DFT results

According to LDA, RhCo (R-3m, rhombohedral) (P = 4.5 GPa) has a calculated band gap of 0.00 eV. According to AM05, MgReSbBi (I4/mmm) has a calculated band gap of 0.00 eV. At the r2SCAN level, Mo3WSi8 (Immm, orthorhombic) (+1.5% (010) biaxial strain, out-of-plane dimension fixed) shows a calculated band gap of 0.00 eV. At the HSE06@PBE level, Hf3S4Se2 (P-3m1, trigonal) (biaxial ε∥ = +0.5%, (0001) plane) shows a calculated band gap of 1.39 eV.